{"compound": "Rb4PbBr6", "space_group": "R-3c", "system": "neutral Br vacancy, 44-atom cell, from the pure elements", "method": "PBEsol", "defect formation energy [eV]": 3.3}
{"compound": "Ba3Rh2O7", "space_group": "I4/mmm", "system": "V_Rh^{×}, 24-atom cell, from the pure elements", "method": "r²SCAN", "defect formation energy [eV]": 3.6}